CrRh8, film with its surfaces parallel to the (100) planes, ≈8-Å-thick layer, film plane {110} in the underlying cubic frame | PBEsol+DMFT | largest screened d-shell local moment in the paramagnetic phase: 0.631 Bohr magnetons | largest equal-time local magnetic moment of any d shell: 2.257 Bohr magnetons | effective mass enhancement: 1.318
Fe7PtNi6 (#123) | PBEsol+DMFT | largest screened d-shell local moment in the paramagnetic phase: 2.243 Bohr magnetons | largest equal-time local magnetic moment of any d shell: 2.602 Bohr magnetons
FePd2Zn, film with its surfaces parallel to the (110) planes, thickness ≈ 8 Å, In substituted for the outermost Zn | PBEsol+DMFT | largest screened d-shell local moment in the paramagnetic phase: 2.868 Bohr magnetons | largest equal-time local magnetic moment of any d shell: 2.958 Bohr magnetons
Ba3NiO4 (#167) | PBEsol+DMFT | largest screened d-shell local moment in the paramagnetic phase: 1.885 Bohr magnetons | largest equal-time local magnetic moment of any d shell: 1.930 Bohr magnetons
VGaO3 (10-10) (#194), 5.5 Å thick layer | PBEsol+DMFT | largest screened d-shell local moment in the paramagnetic phase: 1.927 Bohr magnetons | largest equal-time local magnetic moment of any d shell: 2.118 Bohr magnetons
Ti2CrGa2 (P4/mbm) | PBEsol+DMFT | largest screened d-shell local moment in the paramagnetic phase: 2.877 Bohr magnetons | largest equal-time local magnetic moment of any d shell: 3.361 Bohr magnetons
RuO2 (ruthenium dioxide) (#205) | PBEsol+DMFT | largest screened d-shell local moment in the paramagnetic phase: 0.529 Bohr magnetons | largest equal-time local magnetic moment of any d shell: 1.676 Bohr magnetons
Ti2Cr2C3N (#166), neutral Ti vacancy, simulation box of 32 atoms | PBEsol+DMFT | largest screened d-shell local moment in the paramagnetic phase: 0.697 Bohr magnetons | largest equal-time local magnetic moment of any d shell: 2.022 Bohr magnetons
Ru2CuCo2 (Cm) | PBEsol+DMFT | largest screened d-shell local moment in the paramagnetic phase: 0.651 Bohr magnetons | largest equal-time local magnetic moment of any d shell: 1.602 Bohr magnetons | effective mass enhancement: 1.663
CrPO4F (#15) | PBEsol+DMFT | largest screened d-shell local moment in the paramagnetic phase: 2.010 Bohr magnetons | largest equal-time local magnetic moment of any d shell: 2.315 Bohr magnetons
TiFe2Ga (#225), neutral Ga-on-Ti antisite, simulation box of 32 atoms | PBEsol+DMFT | largest screened d-shell local moment in the paramagnetic phase: 0.594 Bohr magnetons | largest equal-time local magnetic moment of any d shell: 1.812 Bohr magnetons
Mn2CoAl (#216) | PBEsol+DMFT | largest screened d-shell local moment in the paramagnetic phase: 3.170 Bohr magnetons | largest equal-time local magnetic moment of any d shell: 3.424 Bohr magnetons